{"compound": "Al4CoGdSi2", "space_group": "P4/mmm, tetragonal", "method": "r2SCAN", "average Bader volume per Gd atom [Å^3]": 17.9, "average Bader volume per Co atom [Å^3]": 31.6, "average Bader volume per Al atom [Å^3]": 7.8, "average Bader volume per Si atom [Å^3]": 26.5}
{"compound": "CoNiPt2", "space_group": "P4/mmm", "method": "r2SCAN", "remark": "metallic, and in good metals electrons carry most of the heat", "K/μ": 2.18, "v_l [km s⁻¹]": 4.80, "transverse wave speed c_T [km s⁻¹]": 2.56, "average sound speed v_avg [km s⁻¹]": 2.86, "Debye temperature [K]": 360, "minimum phonon thermal conductivity [W m-1 K-1]": 0.99}